| formula | case | method | remark | Ni 2p3/2 relative binding energy (substrate line set to zero) [eV] |
|---|---|---|---|---|
| bare (010) surface of NiSi (space group Pnma, b < a and b < c) | surface Ni atom (bonded to 4 Si, and to Ga of the adsorbate; 0.1 Å above the adsorbate-free surface's top heavy atom) beside reacted GaEt3 (split into C2H5Ga (on Ni) and 2 × C2H5 (on Si)), coverage 0.89 per nm² | RPBE ΔSCF on r²SCAN+rVV10 geometries | its lab check passed, but had no case like this; the thin slab distorts; the surface is metastable, as it has a lower form; other products may be lower | -0.41 |